Simulation summary

| compound | space group | system | theory | remark | result |
|---|---|---|---|---|---|
| hexagonal manganese selenide | P63/mmc, hexagonal | - | DFT-PBE | not the ground state | density of states within about 0.2 eV of the Fermi level 0.584 states/eV per atom; mean Fermi velocity 4.180 10⁵ m/s; spin polarisation near the Fermi level 16.29 %; largest spin moment on one atom 3.977 μB |
| L12 TaCo3 | Pm-3m, cubic | - | DFT-PBEsol | - | density of states within about 0.2 eV of the Fermi level 0.969 states/eV per atom; mean Fermi velocity 2.552 10⁵ m/s; shear modulus (Hill average) 151.4 GPa; Young's modulus (Hill average) 383.5 GPa; elastic constant C11 415.4 GPa; elastic constant C12 202.7 GPa |
| Li2Ga | P63/mmc | - | revPBE | - | density of states within about 0.2 eV of the Fermi level 0.358 states/eV per atom |
| orthorhombic ordered Cu3Sn0.5Ge0.5 | Pmm2, orthorhombic | - | revPBE | - | density of states within about 0.2 eV of the Fermi level 0.273 states/eV per atom |
| orthorhombic Ni2AlAs | Pmc21, orthorhombic | +3% biaxial strain in the (100) plane, other dimensions held | r²SCAN+rVV10 | - | density of states within about 0.2 eV of the Fermi level 0.365 states/eV per atom |
| cubic Ga4P | P-43m, cubic | - | DFT-PBE | - | density of states within about 0.2 eV of the Fermi level 0.364 states/eV per atom |
| cubic perovskite SrIrO3 | Pm-3m | - | DFT-PBEsol | - | density of states within about 0.2 eV of the Fermi level 0.872 states/eV per atom |
| Fe3CoB2 | Fmm2 | - | DFT (LDA) | - | density of states within about 0.2 eV of the Fermi level 0.755 states/eV per atom; spin polarisation near the Fermi level -27.26 %; largest spin moment on one atom 2.116 μB |